compound & symmetry & functional & remark & result \\
\hline
tetragonal CaY$_2$Sb$_2$ & P4/mbm, #127 & r²SCAN+rVV10 & - & real part ε$_1$ of the complex permittivity for 633 nm light 5.7; imaginary dielectric function ε$_2$(633 nm) 12 \\
tetragonal Sr$_2$PdCu$_3$Sn$_4$ & P-4m2, #115 & r²SCAN & - & electric field gradient (EFG) V$_{zz}$ at strontium nuclei 1.09 ×10²¹ V/m²; asymmetry parameter η of the Sr EFG tensor 0.62; size of the Sr NMR quadrupolar coupling C$_Q$ 8.06 MHz; max. NQR freq. (Sr) 1.30 MHz; electric field gradient (EFG) V$_{zz}$ at palladium nuclei 1.98 ×10²¹ V/m²; asymmetry parameter η of the Pd EFG tensor 0.00 \\
ZrPt2Zn2 & I4/mmm & r²SCAN & - & absorption cross section per particle volume (C$_{abs}$/V) for a small sphere immersed in water, 400 to 700 nm 18 μm²/μm³; absorption cross section per particle volume (C$_{abs}$/V) for a small sphere immersed in water, 700 to 1350 nm 5.8 μm²/μm³ \\
hexagonal KFe(HPO$_3$)$_2$ & P6$_3$mc, #186 & r²SCAN+U & - & bulk modulus B 56 GPa \\
cubic Hf$_2$MnIr & Fm-3m, #225 & r²SCAN & - & number of electrons in occupied 5d states per Hf atom 3.0; centre of gravity of the occupied Hf 5d states with respect to the Fermi energy -3.08 eV; number of electrons in occupied 3d states per Mn atom 6.0; centre of gravity of the occupied Mn 3d states with respect to the Fermi energy -1.45 eV; number of electrons in occupied 5d states per Ir atom 7.8; centre of gravity of the occupied Ir 5d states with respect to the Fermi energy -4.07 eV \\
tetragonal AgPd$_3$S$_4$ & P4$_2$/m, #84 & r²SCAN & metallic, and in good metals electrons carry most of the heat & B/G 3.86; v$_l$ 4.64 km/s; transverse acoustic velocity 2.04 km/s; v$_m$ 2.30 km/s; Debye temperature 260 K; minimum lattice thermal conductivity κ$_{min}$ 0.70 W/m-K \\
rhombohedral Ag$_2$ReBr$_6$ & R-3, #148 & r²SCAN+rVV10 & - & d$_{NN}$(Re–Br) 2.52 Å; d$_{NN}$(Ag–Br) 2.76 Å \\
monoclinic C$_{14}$H$_{14}$Cl$_2$N$_2$O$_4$Pt & C2/c, #15 & r²SCAN+rVV10 & - & d$_{NN}$(H–C) 1.08 Å; d$_{NN}$(C–O) 1.22 Å; d$_{NN}$(N–C) 1.35 Å; nearest-neighbour C–C distance 1.38 Å; d$_{NN}$(N–Pt) 2.01 Å; d$_{NN}$(Pt–Cl) 2.31 Å \\
rhombohedral Rb$_2$ScGaI$_6$ & R-3, #148 & r²SCAN+rVV10 & - & formation energy relative to the convex hull 57 meV per atom; cohesive energy E$_c$ 3.07 eV/atom; crystal density 4.22 g/cc; ΔE$_f$ with SOC -1.292 eV/atom \\
Sc3Te2Se2 & C2/m & r²SCAN+rVV10 & - & atomic volume 25.0 Å^3/atom \\
orthorhombic ZrCo$_2$SiC & Cmcm, #63 & r²SCAN & - & number of electrons in occupied 4d states per Zr atom 3.0; centre of gravity of the occupied Zr 4d states with respect to the Fermi energy -3.24 eV; number of electrons in occupied 3d states per Co atom 7.8; centre of gravity of the occupied Co 3d states with respect to the Fermi energy -2.65 eV; number of electrons in occupied 3p states per Si atom 3.0; centre of gravity of the occupied Si 3p states with respect to the Fermi energy -4.33 eV \\
hexagonal TmMn$_2$ & P6$_3$/mmc, #194 & r²SCAN & - & intensity reflection coefficient at 450 nm 47 %; intensity reflection coefficient at 550 nm 48 %; intensity reflection coefficient at 633 nm 53 %; intensity reflection coefficient at 650 nm 53 % \\
CaV2O6·4H2O & P-1 & r²SCAN & - & mean atoms-in-molecules (AIM) charge on Ca 1.69 e; mean atoms-in-molecules (AIM) charge on V 2.27 e; mean atoms-in-molecules (AIM) charge on O -1.12 e; mean atoms-in-molecules (AIM) charge on H 0.62 e \\
monoclinic Ca$_3$RhIn$_2$ & C2/c, #15 & r²SCAN & - & N_3d(E$_F$) of Ca in states/(eV·Ca atom) 0.25; N_4d(E$_F$) of Rh in states/(eV·Rh atom) 0.41; N_5s(E$_F$) of In in states/(eV·In atom) 0.015; N_5p(E$_F$) of In in states/(eV·In atom) 0.53 \\
tetragonal Ba$_2$Ca$_2$Bi$_2$S & I4/mmm, #139 & r²SCAN+rVV10 & - & valence-band hole effective mass within the ab plane 0.35 mₑ; c-axis hole mass m$_h$,c 0.60 mₑ \\
hexagonal HfCoAl & P-62m, #189 & r²SCAN & - & plasma energy 2.64 eV; RMS Fermi velocity 2.69 ×10⁵ m/s; ρ$_0$ × λ 21.1 ×10⁻¹⁶ Ω m²; minimum plasma frequency 2.16 eV; ω$_p$,max 3.41 eV; ρ × λ (best axis) 14.6 ×10⁻¹⁶ Ω m² \\
triclinic Pb(HF)$_2$(AsF$_6$)$_2$ & P-1, #2 & r²SCAN+rVV10 & - & heat of formation -2.25 eV/atom \\
triclinic Gd$_3$AuO$_6$ & P-1, #2 & HSE06 & - & theoretical smallest valence-to-conduction band separation at the same k-point 3.52 eV; theoretical band gap with SOC 3.49 eV \\
cubic TiRuIrAl & F-43m, #216 & r²SCAN & - & conduction-band effective mass 0.54 mₑ \\
monoclinic C$_{13}$H$_9$ClOS & P2$_1$, #4 & r²SCAN+rVV10 & - & rigidity modulus 4.9 GPa; E-modulus 12.9 GPa; Poisson ratio (ν) 0.31; crystal density 1.54 g/cc; bulk modulus (K) 11.3 GPa; universal anisotropy index A^U 2.6 \\
orthorhombic Sr$_3$MgGa$_3$ & Cmcm, #63 & r²SCAN & - & heat of formation -0.38 eV/atom \\
monoclinic Sr$_8$IrAu$_2$ & C2/m, #12 & r²SCAN+rVV10 & - & density of electronic states at ε$_F$ 0.69 per eV per atom \\
tetragonal La$_2$CuZn & P4/mmm, #123 & r²SCAN & - & intensity reflection coefficient at 450 nm 60 %; intensity reflection coefficient at 550 nm 60 %; intensity reflection coefficient at 633 nm 56 %; intensity reflection coefficient at 650 nm 55 % \\
orthorhombic Sc$_2$Ni$_3$ & Cmce, #64 & r²SCAN & - & rigidity modulus 36.6 GPa; E-modulus 100 GPa; Poisson ratio (ν) 0.37; crystal density 5.91 g/cc; bulk modulus (K) 129 GPa; universal anisotropy index A^U 1.0 \\